crystal  space group  system  theory  remark  result
In0.625Ga0.375As0.6875Sb0.3125/AlSb on InAs(001)  -  -  HSE06 + SOC  -  electron barrier from the first layer into the second 1.117 eV; calculated first layer's gap 0.216 eV
V3Cr2Ru3  Immm  -  r²SCAN + SOC  -  orbital moments (spins along b, Cr) 0.003 μB; orbital moments (spins along a, Cr) -0.001 μB
YCuO3  Pbcm  -  r²SCAN + SOC  The undoped crystal's own electrons and holes change the coefficient by 10 μV/K or more up to 10¹⁸ per cm³ at 900 K, and the second set's often at heavier doping and lower temperature too. Those values hang on the gap, and on giving electrons and holes the same relaxation time. r2SCAN usually makes a gap too narrow  undoped carriers of each sign (600 K) 2.3e+15 per cm³
V6MnRu  Amm2  -  r²SCAN + SOC  -  orbital moments (spins along b, Mn) 0.010 μB; orbital moments (spins along b, Ru) 0.009 μB; orbital moments (spins along a, Mn) 0.008 μB; orbital moments (spins along a, Ru) 0.008 μB
Sn(110) (I41/amd)/Bi2In4S9(001) (P21/m) stack  -  -  r²SCAN+rVV10 with HSE06 band edges  this method failed a lab check: a barrier's change between two metals on one substrate  electron barrier 0.54 eV
CuGaS2(110) (I-42d) on top of GeTe(11-20) (R3m)  -  -  r²SCAN+rVV10 with HSE06 band edges  this method missed its lab check  valence offset (film less substrate) -0.95 eV
BaLaIr4Ge4  P4/mmm  Mössbauer signal from 193Ir nuclei  r2SCAN  -  quadrupole splitting (Ir) 0.12 mm/s; field gradient Vzz (Ir) 0.75 ×10²¹ V/m²; field gradient's asymmetry (Ir) 0.39
Ta3Au2  I4/mmm  197Au Mössbauer spectrum  r2SCAN  -  quadrupole splitting (Au) -1.23 mm/s; field gradient Vzz (Au) -11.6 ×10²¹ V/m²; field gradient's asymmetry (Au) 0.00
Mn2Fe7  P-3m1  -  r²SCAN + SOC  -  magnetic anisotropy constant -0.10 MJ/m³; magnetic anisotropy energy -0.0080 meV per magnetic atom
NaAlH2  Pm  -  r²SCAN shifted to the HSE06 gap  -  direct absorption at 589 nm 21 per μm
Rb3TlOs2O8  P-3m1  189Os Mössbauer spectrum  r2SCAN  -  quadrupole coupling (Os) -1.77 mm/s; field gradient Vzz (Os) -2.48 ×10²¹ V/m²; field gradient's asymmetry (Os) 0.12
CsHgI  P-3m1  -  r²SCAN+rVV10  -  quadrupole coupling size (Hg) 18.9 MHz; highest NQR line (Hg) 9.45 MHz